Simulation summary

When the (001) facet of Sc$_{2}$Ni$_{6}$Si (space group C2/m) (t$_{film}$ = 10.7 Å) is calculated with r2SCAN+rVV10, the γ$_{surf}$ is 2.07 J m-2.

We ran r2SCAN+D3(BJ) on the (100) surface of AgCuIn2Se4 (space group I-42m) (14.8 Å film) and found that its γ$_{surf}$ is 0.97 J m-2.

When the (001) facet of IrSb$_{2}$ (space group P2$_{1}$/c) (t$_{film}$ = 6.1 Å) is calculated with CHGNet 0.3.0 (machine-learned potential), the γ$_{surf}$ is 0.32 J m-2.

When the (100) facet of WTi$_{3}$Mo$_{2}$C$_{6}$ (space group C2/m) (t$_{film}$ = 13.7 Å) is calculated with PBEsol, the γ$_{surf}$ is 3.30 J m-2.

We ran vdW-DF3-opt2 on the (10-10) surface of Sr3AuIn3Ge2 (space group P-62m) (6.5 Å film) (remark: doubtful: it includes the strain energy of another functional's geometry) and found that its γ$_{surf}$ is 0.91 J m-2.

We ran HSE06 on the (010) facet of CaPtGa$_{2}$ (space group Cmcm) (t$_{film}$ = 15.1 Å) (remark: doubtful: it includes the strain energy of another functional's geometry) and found that its γ$_{surf}$ is 0.89 J m-2.

We ran r2SCAN on the (110) facet of Zr$_{3}$Ti$_{2}$Zn (space group P4/mmm) (t$_{film}$ = 6.4 Å) and found that its γ$_{surf}$ is 1.63 J m-2.

When the (100) facet of LaCu$_{2}$P$_{2}$ (space group I4/mmm) (t$_{film}$ = 7.7 Å) is calculated with PBEsol, the γ$_{surf}$ is 1.21 J m-2.

When the (100) facet of ordered SrS$_{0.2}$Se$_{0.8}$ (space group I4/mmm) (t$_{film}$ = 8.7 Å) is calculated with r2SCAN, the γ$_{surf}$ is 0.81 J m-2.

When the (110) facet of Hf$_{2}$TaNi (space group P4/mmm) (t$_{film}$ = 8.8 Å) is calculated with r2SCAN+rVV10, the γ$_{surf}$ is 2.25 J m-2.

When the (0001) facet of Fe$_{2}$Al (space group P$\bar{3}$m1) (t$_{film}$ = 7.6 Å) is calculated with MEAM (force field), the γ$_{surf}$ is 1.88 J m-2.

We ran HSEsol on the (100) facet of MgGa$_{2}$GeO$_{6}$ (space group C2/c) (t$_{film}$ = 8.3 Å) (remark: doubtful: it includes the strain energy of another functional's geometry) and found that its γ$_{surf}$ is 0.29 J m-2.

We ran HISS on the (110) facet of IrCuO$_{4}$ (space group I4$_{1}$md) (t$_{film}$ = 6.6 Å) (remark: doubtful: it includes the strain energy of another functional's geometry) and found that its γ$_{surf}$ is 1.15 J m-2.

We ran BEEF-vdW on the (100) facet of Mg$_{2}$ZnN$_{2}$ (space group C2/m) (t$_{film}$ = 18.5 Å) (remark: doubtful: it includes the strain energy of another functional's geometry) and found that its γ$_{surf}$ is 1.07 J m-2.

We ran optB88-vdW on the (110) facet of VPd$_{2}$Au$_{2}$ (space group I4/mmm) (t$_{film}$ = 7.8 Å) (remark: doubtful: it includes the strain energy of another functional's geometry) and found that its γ$_{surf}$ is 1.60 J m-2.

When the (100) facet of SrPdAgAs$_{2}$ (space group P4/nmm) (t$_{film}$ = 4.4 Å) is calculated with HSE06 (remark: doubtful: it includes the strain energy of another functional's geometry), the γ$_{surf}$ is 0.73 J m-2.

When the (100) facet of ordered In$_{0.6}$Ga$_{0.4}$P (space group C2) (t$_{film}$ = 13.5 Å) is calculated with PBEsol, the γ$_{surf}$ is 1.10 J m-2.

We ran r2SCAN on the (10-11) surface of Nd2O2S (space group P-3m1) (6.0 Å film) (remark: doubtful: the cell isn't fully relaxed) and found that its γ$_{surf}$ is 0.82 J m-2.

When the (100) surface of KAuSe (space group Cmcm) (9.7 Å film) is calculated with HSE12s (remark: doubtful: it includes the strain energy of another functional's geometry), the γ$_{surf}$ is 0.18 J m-2.

We ran PBEsol on the (110) facet of Sr$_{2}$SnS$_{3}$ (space group C2/c) (t$_{film}$ = 10.8 Å) and found that its γ$_{surf}$ is 0.63 J m-2.

We ran r2SCAN+rVV10 on the (010) facet of SrCuMnTe$_{3}$ (space group P2$_{1}$/m) (t$_{film}$ = 6.2 Å) (remark: doubtful: it includes the strain energy of another functional's geometry) and found that its γ$_{surf}$ is 0.57 J m-2.

We ran MACE-MPA-0 (machine-learned potential) on the (010) facet of Cs$_{2}$HOCl (space group P2$_{1}$/m) (t$_{film}$ = 9.3 Å) and found that its γ$_{surf}$ is 0.20 J m-2.

We ran HSE06 on the (001) facet of zirconium tetrafluoride (ZrF$_{4}$) (space group P2$_{1}$/c) (t$_{film}$ = 11.5 Å) and found that its γ$_{surf}$ is 0.53 J m-2.

We ran r2SCAN on the (010) facet of RhPtGe$_{2}$ (space group Pmn2$_{1}$) (t$_{film}$ = 11.1 Å) and found that its γ$_{surf}$ is 2.03 J m-2.

We ran HSE06 on the (101) facet of B11 TiAg (space group P4/nmm) (t$_{film}$ = 10.8 Å) (remark: doubtful: it includes the strain energy of another functional's geometry) and found that its γ$_{surf}$ is 1.83 J m-2.

We ran LDA on the (10-10) surface of MgZn2O3 (space group P-3m1) (10.4 Å film) (remark: doubtful: it includes the strain energy of another functional's geometry) and found that its γ$_{surf}$ is 2.60 J m-2.

We ran SCAN+rVV10 on the (101) facet of BaSr$_{2}$Sc$_{2}$O$_{6}$ (space group I4/mmm) (t$_{film}$ = 8.0 Å) (remark: doubtful: it includes the strain energy of another functional's geometry) and found that its γ$_{surf}$ is 0.87 J m-2.

When the (11$\bar{2}$0) facet of CsLiTlBi (space group R3m) (t$_{film}$ = 4.9 Å) is calculated with BEEF-vdW (remark: doubtful: it includes the strain energy of another functional's geometry), the γ$_{surf}$ is 0.26 J m-2.

We ran r2SCAN on the (100) facet of strontium copper tungstate (Sr$_{2}$CuWO$_{6}$) (space group I4/m) (t$_{film}$ = 8.0 Å) and found that its γ$_{surf}$ is 1.09 J m-2.

When the (110) facet of ScIrGa$_{2}$ (space group Cmcm) (t$_{film}$ = 3.8 Å) is calculated with rMS-RPBEl (remark: doubtful: it includes the strain energy of another functional's geometry), the γ$_{surf}$ is 1.69 J m-2.

When the (010) facet of Rb$_{2}$AgNbS$_{4}$ (space group Fddd) (t$_{film}$ = 16.9 Å) is calculated with HSE06, the γ$_{surf}$ is 0.20 J m-2.

We ran r2SCAN+SOC on the (100) facet of Ru$_{3}$Rh (space group Imm2) (t$_{film}$ = 4.0 Å) (remark: doubtful: it includes the strain energy of another functional's geometry) and found that its γ$_{surf}$ is 3.18 J m-2.